Calculated properties

Crystal, Symmetry, System, Functional, Remark, Valence band maximum below the vacuum level [eV]
Ba2NdMoO6, P-1, "(1-11) surface, ending in O over O and O, from the bulk band edges", DFT-HSE06, 4f levels left out, 4.1
AgHgPS4, Pc, "(10-1) surface, ending in S over 2 S, from the bulk band edges", DFT-HSE06, -, 6.9
(101) La2Mn2O3Se2 surface, "I4/mmm, no. 139", "terminated by half a layer of MnO, with La beneath, from the bulk band edges", DFT-r2SCAN, -, 3.1
(10-11) strontium nickel niobate surface, "P-3m1, no. 164", "terminated by half a layer of NiO2, with SrO beneath, from the bulk band edges", r²SCAN+U, -, 5.7
rubidium tetrachlorocobaltate(II), "Pnma, no. 62", "(101) slab, terminated by 2 Cl, with Rb beneath, from the bulk band edges", DFT-HSE06, -, 6.8
(001) As2Se2S surface, "C2/m, no. 12", "As-terminated, with Se beneath, from the bulk band edges", DFT-HSE06, -, 5.0
(10-1) cesium lanthanum sulfate surface, "P21/c, no. 14", "terminated by half a layer of O, with half a layer of O, half a layer of O, S, half a layer of O, CsLaO, S, O, O, O, O, O, O, S, CsLaO and 2 O beneath, from the bulk band edges", DFT-HSE06, -, 8.6
(100) luzonite-type In0.25Ga0.75P surface, -, "terminated by half a layer of Ga, with 2 P beneath, from the bulk band edges", DFT-r2SCAN, -, 5.1
(11-1) AgGaTeSe surface, "Cc, no. 9", "Ag-terminated, with Se beneath, from the bulk band edges", r²SCAN+rVV10, -, 5.4
(20-1) Ag2In2Te3S surface, "C2, no. 5", "Ag-terminated, with S beneath, from the bulk band edges", DFT-HSE06, -, 5.7
(001) SrY2RhO6 surface, "P21/c, no. 14", "O-terminated, with O and SrRh beneath, from the bulk band edges", DFT-HSE06, -, 4.4
(211) Zn4P6N12Te surface, "I-43m, no. 217", "terminated by half a layer of N, with 2 P beneath, from the bulk band edges", DFT-HSE06, -, 7.4
C2H4LiO5P, P21/c, "(021) surface, ending in H over half a plane of H, LiO and 2 O, from the bulk band edges", r²SCAN+rVV10, -, 7.0
(001) Cu2ZrF8 surface, "I222, no. 23", "terminated by 2 F, with Cu and 2 F beneath, from the bulk band edges", DFT-r2SCAN, -, 7.9
(105) Ag3InGa2Se6 surface, "I-4, no. 82", "AgSe-terminated, with Ag beneath, from the bulk band edges", r²SCAN+rVV10, -, 5.6
(010) ordered Hg0.25Zn0.75Te surface, "Pmn21, no. 31", "HgZnTe-terminated, with Te beneath, from the bulk band edges", r²SCAN+rVV10, -, 5.2
AuCrS2, R-3m, "(01-12) surface, ending in S over AuCr, from the bulk band edges", DFT-HSE06, -, 6.1
(10-11) SrIr2P2 surface, "P3221, no. 154", "SrIr-terminated, with P beneath, from the bulk band edges", DFT-HSE06, -, 3.4
(110) Nd3ReO7 surface, "Cmcm, no. 63", "O-terminated, with O and Nd beneath, from the bulk band edges", DFT-HSE06, 4f levels left out, 3.2
Sr5Al2As6, Pbam, "(041) surface, ending in Al over As, from the bulk band edges", r²SCAN+rVV10, -, 3.6
(110) C2H6KN4O4P surface, "Fdd2, no. 43", "H-terminated, with O, N, C (out of CH2), 2 H (out of CH2), H, ON, OH2, 2 N and O beneath, from the bulk band edges", r²SCAN+rVV10, -, 6.9
(001) Nd2Mn3Sb4S12 surface, "P-1, no. 2", "Sb-terminated, with S beneath, from the bulk band edges", DFT-r2SCAN, 4f levels left out, 4.2
(041) Sr2SnS5 surface, "P21212, no. 18", "terminated by 2 S (out of SnS5), with Sr4S3, 2 S, SnS3 (out of SnS5) and Sn beneath, from the bulk band edges", DFT-HSE06, -, 6.0
(110) magnesium cobalt sulfide surface, "Fd-3m, no. 227", "MgCoS2-terminated, with S beneath, from the bulk band edges", DFT-HSE06, -, 5.8